First-principles data

Q: What does r2SCAN give for diffusion of the interstitial C along the (101) twin boundary in C54 TiSi2 (with a the shortest axis and c the longest) (remark: not checked against measurements)?
A: The segregation energy from the same defect in bulk TiSi2 (negative if bound) is -1.05 eV.